Compound & Symmetry & Case & Theory & Shortest Si–C bond length at peak stress among bonds present in the unstrained crystal [Å] & Maximum Si–C bond length at peak stress (bonds as defined in the unstrained crystal) [Å] \\
\hline
SiC & P6_3mc & 4H structure, tensile strain applied along [10-11], other strain components free to relax & r²SCAN & 1.86 & 2.23 \\